Calculated properties

According to DFT (r2SCAN), an O vacancy plus 2 H near the a-SiO₂/a-InGaZnO₄ heterointerface, model 2 (5.7 angstroms inside the SiO₂ (amorphous) from interface 1) (remark: one site in one model; the passivant doesn't stay bonded at the defect; includes a wider rearrangement of the stack; its depth differs with its charge; the same calculation in HSE06 missed its lab check) has a +4/0 CTL referenced to the VBM of amorphous InGaZnO₄ of 0.76 eV.